Calculated properties

HSE03 run on Ag1 Bi3 O6 [P2/m, monoclinic] finished: atomic volume = 15 Å³ per atom
SevenNet-0 (machine-learned potential) run on Au2 Ba1 P6 Si4 Sr1 [Pm, monoclinic] finished: atomic volume = 24 Å³ per atom
r2SCAN run on Ag5 Ba2 La1 S1 Se5 [Cm, monoclinic], +1% biaxial strain in the (010) plane (remark: without LO-TO splitting) finished: highest phonon wavenumber at q = 0 (without LO–TO splitting) = 223 cm-1
PBEsol run on Pt2 Si2 Ti1 Zr1 [P-4m2, tetragonal] (remark: doubtful) finished: static dielectric constant ε0 = 22
PBEsol+D3(BJ) run on Bi2 K1 Mg4 Sb1 [P4/mmm, tetragonal], +2.4% uniaxial strain along [001], other dimensions held (remark: without LO-TO splitting) finished: highest phonon wavenumber at q = 0 (without LO–TO splitting) = 272 cm-1
r2SCAN+SOC run on CrN (chromium nitride) [P-62m, hexagonal] finished: net magnetization = 0.6 μ_B/atom
r2SCAN run on Nb1 W3 [Immm, orthorhombic], at 4 GPa finished: longest W bond length in the first coordination shell = 2.776 Å, dilatation ΔV/V = -1.378 %
PET-OMAD-S (machine-learned potential) run on YZnGa [P63mc], at 8 GPa (remark: without LO-TO splitting) finished: highest phonon wavenumber at q = 0 (without LO–TO splitting) = 243 cm-1
r2SCAN run on Na3TaS2Se2 [Fmm2] finished: E_form = -1.3 eV/atom
HSE06 run on In2 Sr1 [I41/amd, tetragonal] finished: atomic volume = 33 Å³ per atom
PBEsol run on Ir1 Ni3 Y2 [R-3m, rhombohedral] finished: lowest zone-center optical phonon frequency (negative if imaginary) = 106.8 cm-1, basal-plane resistivity due to electron-phonon scattering at 300 K = 38.70 micro-ohm cm, c-axis resistivity due to electron-phonon scattering at 300 K = 38.78 micro-ohm cm, electron-phonon mass enhancement parameter λ = 0.471, average distance an electron travels between collisions at 300 K = 3.421 nm
r2SCAN+rVV10 run on A15 Mo3Al finished: electronic density of states near the Fermi level (within about 0.2 eV) = 0.441 states/eV per atom
GW (G0W0@HSE06) run on MgZnSe2 [P-4m2], +0.75% shear strain between [100] and [001] finished: calculated bandgap = 3.6 eV
Hartree-Fock run on Ge5 Si3 [Pm, monoclinic], +2.4% biaxial strain in the (001) plane (remark: doubtful) finished: calculated bandgap = 5.6 eV
HISS run on La2 Sb1 [P4/nmm, tetragonal] finished: electronic density of states near the Fermi level (within about 0.2 eV) = 0.792 states/eV per atom
EAM (force field) run on Ag1 Pd2 Pt5 [Amm2, orthorhombic] finished: bulk modulus B = 248 GPa
SevenNet-0+D3(BJ) (machine-learned potential) run on Ba1 Li4 Sb2 [R-3m, rhombohedral] finished: E_form = -0.8 eV/atom
vdW-DF-cx run on BaLa2Ru [R3m] finished: atomic volume = 35 Å³ per atom
r2SCAN run on Mg2 O4 Pt1 [Cmmm, orthorhombic] finished: atomic volume = 11 Å³ per atom
r2SCAN run on Pb9 Si1 Sn2 [P3m1, trigonal] finished: stiffness matrix element C33 = 57.88 GPa, stiffness matrix element C44 = 12.34 GPa, Poisson's ratio (Hill) = 0.326, polycrystalline P-wave velocity = 2.581 km/s, polycrystalline transverse sound velocity = 1.311 km/s, elastic Debye temperature θD = 129.2 K
r2SCAN run on Ge2 Pb1 S6 [Fdd2, orthorhombic] finished: E_form = -0.3 eV/atom
PET-OMat-S+D3(BJ) (machine-learned potential) run on Ag1 Al1 Te3 Zn1 [Cm, monoclinic] finished: modulus of rigidity (Hill average) = 16.05 GPa, Young's modulus E in the Hill approximation = 43.30 GPa, Poisson's ratio (Hill) = 0.349, polycrystalline P-wave velocity = 3.558 km/s, polycrystalline transverse sound velocity = 1.713 km/s, elastic Debye temperature θD = 185.5 K
PBEsol run on Lu2Pt2Al [Immm] finished: atomic volume = 19 Å³ per atom
HSE06+D3(BJ) run on Mo1 Nb1 S6 V1 [Cm, monoclinic], +2% biaxial strain in the (001) plane finished: atomic volume = 17 Å³ per atom
HSE06 run on C3 Si2 Sn3 [P3m1, trigonal] finished: calculated bandgap = 0.0 eV
MACE-MPA-0 (machine-learned potential) run on Cr1 Ni5 [P4/mmm, tetragonal] finished: lowest zone-center optical phonon frequency (negative if imaginary) = 106.4 cm-1
PET-OMat-S (machine-learned potential) run on Cd3 S5 Zn2 [R3m, rhombohedral] finished: atomic volume = 24 Å³ per atom
r2SCAN run on Cd3 Mg1 Se6 Zn2 [P1, triclinic] finished: mean high-frequency relative permittivity = 6.024, n∞ (orientational average) = 2.454
r2SCAN run on Si1 Ta1 [Cmcm, orthorhombic] finished: electronic density of states near the Fermi level (within about 0.2 eV) = 0.469 states/eV per atom
BEEF-vdW run on C2 N1 Ta1 Zr2 [I4/mmm, tetragonal] finished: E_form = -1.0 eV/atom
MACE-MPA-0 (machine-learned potential) run on Ga1 Mg1 Ru1 [Cmcm, orthorhombic] finished: atomic volume = 16 Å³ per atom
r2SCAN run on ε-Fe2N-type divanadium carbide finished: E_form = -0.6 eV/atom; vs experimental value: V2C (β, hexagonal, P63/mmc): formation enthalpy = -147.4 kJ/mol (298 K)